DFT results

The etch step (*O)2SiF2 + CH3F(g) → (*O)SiF3 + *OCH3 (CH3F breaking the Si-O back bond; once the site has reacted with 1 HF) on SiO2(101) (α-cristobalite, 4.9 F/nm²) (simulation cell of 1.63 nm²) was studied in transition-state theory on r2SCAN+rVV10 (remark: this method missed its lab check on barriers), where its log10 reaction rate (s⁻¹ per free site, from gas, 1 Torr, 25 °C) equals -37.0, its log10 reaction rate (s⁻¹ per free site, from gas, 1 Torr, 250 °C) equals -20.3, its log10 reaction rate (s⁻¹ per free site, from gas, 1 Torr, 600 °C) equals -11.2, its decadic logarithm of the barrier-crossing rate constant in s⁻¹ from the adsorbed state at 25 °C equals -31.9, its decadic logarithm of the barrier-crossing rate constant in s⁻¹ from the adsorbed state at 250 °C equals -13.5 and its decadic logarithm of the barrier-crossing rate constant in s⁻¹ from the adsorbed state at 600 °C equals -3.7.
Within transition-state theory on HSE06-D3(BJ)//r2SCAN+rVV10, the etch step H2O2(g) → H2O (near the surface, with no covalent bond to it) + O (on the site's own Si and its neighbour Si), with the surface's Si-Si parted (the first reaction of H2O2 near the Si-O back bond of (*O)(*Si)(*SiH)SiH; O inserted in one of its back bonds) on H-terminated Si(100)-(2×1) (one H per dimer atom) (simulation cell of 1.18 nm²) (remark: r2SCAN+rVV10 missed its lab check on barriers; another bond may react more easily) is found to have a log10 reaction rate (s⁻¹ per free site, from gas, 1 Torr, 25 °C) of -8.1, a log10 reaction rate (s⁻¹ per free site, from gas, 1 Torr, 250 °C) of -3.6, a log10 reaction rate (s⁻¹ per free site, from gas, 1 Torr, 600 °C) of -1.0, a decadic logarithm of the barrier-crossing rate constant in s⁻¹ from the adsorbed state at 25 °C of -2.1, a decadic logarithm of the barrier-crossing rate constant in s⁻¹ from the adsorbed state at 250 °C of 4.1 and a decadic logarithm of the barrier-crossing rate constant in s⁻¹ from the adsorbed state at 600 °C of 7.5.
The reaction N-GaMe2* + NH3 → N-GaMe(NH2)* + CH4 (co-reactant's ligand exchange; following N-H* + GaMe3 → N-GaMe2* + CH4; the grafted Ga is bonded to one N and one NH2 of the surface) on GaN(10-10) passivated with NH2 on Ga and H on N, one on each top-layer atom (A = 0.99 nm² per surface cell) was studied in transition-state theory on HSE06-D3(BJ)//r2SCAN+rVV10 (remark: r2SCAN+rVV10 missed its lab check on barriers), where its base-10 logarithm of the per-site rate (s⁻¹, per free site) of barrier crossing from the gas at 1 Torr and 100 °C equals -18.1, its base-10 logarithm of the per-site rate (s⁻¹, per free site) of barrier crossing from the gas at 1 Torr and 200 °C equals -13.5, its base-10 logarithm of the per-site rate (s⁻¹, per free site) of barrier crossing from the gas at 1 Torr and 300 °C equals -10.5, its base-10 logarithm of the per-site rate (s⁻¹, per free site) of barrier crossing from the gas at 1 Torr and 400 °C equals -8.3, its log k (base 10, s⁻¹) referenced to the adsorbed state, T = 100 °C equals -13.8 and its log k (base 10, s⁻¹) referenced to the adsorbed state, T = 200 °C equals -8.0.
The etch step (*Ge)2GeF2 + HF(g) → (*Ge)GeF3 + *GeH (HF breaking the Ge-Ge back bond; once the site has reacted with 1 HF) on H-terminated Ge(100)-(2×1) (one H per dimer atom) (simulation cell of 1.28 nm²) was studied in transition-state theory on HSE06-D3(BJ)//r2SCAN+rVV10 (remark: r2SCAN+rVV10 missed its lab check on barriers), where its log10 reaction rate (s⁻¹ per free site, from gas, 1 Torr, 25 °C) equals -22.7, its log10 reaction rate (s⁻¹ per free site, from gas, 1 Torr, 250 °C) equals -11.6, its log10 reaction rate (s⁻¹ per free site, from gas, 1 Torr, 600 °C) equals -5.5, its decadic logarithm of the barrier-crossing rate constant in s⁻¹ from the adsorbed state at 25 °C equals -19.3, its decadic logarithm of the barrier-crossing rate constant in s⁻¹ from the adsorbed state at 250 °C equals -5.6 and its decadic logarithm of the barrier-crossing rate constant in s⁻¹ from the adsorbed state at 600 °C equals 1.8.
The reaction H(g) + H* → H2(g) (abstraction by a radical) at a surface C atom at a step's edge on 4H-SiC(0001) with bilayer steps and an adsorbed H layer (A = 2.62 nm² per surface cell) was studied in transition-state theory on ωB97M-V//r2SCAN+rVV10 with a CCSD(T) cluster correction (remark: r2SCAN+rVV10 missed its lab check on barriers), where its base-10 logarithm of the per-site rate (s⁻¹, per free site) of barrier crossing from the gas at 1 Torr and 1100 °C equals 4.1, its base-10 logarithm of the per-site rate (s⁻¹, per free site) of barrier crossing from the gas at 1 Torr and 1350 °C equals 4.4 and its base-10 logarithm of the per-site rate (s⁻¹, per free site) of barrier crossing from the gas at 1 Torr and 1600 °C equals 4.5.
The etch step (*N)2(*NH)SiF + HF(g) → (*N)2SiF2···*NH2 (HF adding across the Si-N back bond (to *NH)) on β-Si3N4(0001) with 6.0 F and 6.0 NH per nm² (1.50 nm² cell) was studied in transition-state theory on r2SCAN+rVV10 (remark: this method missed its lab check on barriers), where its log10 reaction rate (s⁻¹ per free site, from gas, 1 Torr, 25 °C) equals -12.2, its log10 reaction rate (s⁻¹ per free site, from gas, 1 Torr, 250 °C) equals -6.0, its log10 reaction rate (s⁻¹ per free site, from gas, 1 Torr, 600 °C) equals -2.7, its decadic logarithm of the barrier-crossing rate constant in s⁻¹ from the adsorbed state at 25 °C equals -6.7 and its decadic logarithm of the barrier-crossing rate constant in s⁻¹ from the adsorbed state at 250 °C equals 0.9.
The ligand transfer F* + SiCl4 → Cl* + SiFCl3, which hands Cl to a top Ga atom (originally bonded to 3 F and 2 O; already with 1 Cl in place of as many F) on fluorinated β-phase Ga2O3(010) with 11.6 F per square nanometre (surface area of 1.37 nm² per cell) was studied in transition-state theory on ωB97M-V//r2SCAN+rVV10 (remark: r2SCAN+rVV10 missed its lab check on barriers; a lower path may exist; the surface is metastable, as it has a lower form), where its log10 of the rate per empty site in s⁻¹ for gas-phase reactant at 1 Torr crossing the barrier at 150 °C equals -8.4, its log10 of the rate per empty site in s⁻¹ for gas-phase reactant at 1 Torr crossing the barrier at 250 °C equals -6.5, its log10 of the rate per empty site in s⁻¹ for gas-phase reactant at 1 Torr crossing the barrier at 350 °C equals -5.2, its common logarithm of the elementary-step rate constant in s⁻¹ at 150 °C, referenced to the adsorbed state equals -4.4, its common logarithm of the elementary-step rate constant in s⁻¹ at 250 °C, referenced to the adsorbed state equals -1.2 and its common logarithm of the elementary-step rate constant in s⁻¹ at 350 °C, referenced to the adsorbed state equals 1.0.
Within transition-state theory on RPBE//r2SCAN+rVV10, the etch step CH2F2(g) → CH2F (on 1 O) + F (on 1 Zr) (CH2F2 breaking its C-F bond) on bare (-111)-oriented monoclinic ZrO2 surface (simulation cell of 1.33 nm²) (remark: not checked against measurements) is found to have a log10 reaction rate (s⁻¹ per free site, from gas, 1 Torr, 25 °C) of -23.9, a log10 reaction rate (s⁻¹ per free site, from gas, 1 Torr, 250 °C) of -13.1 and a log10 reaction rate (s⁻¹ per free site, from gas, 1 Torr, 600 °C) of -7.0.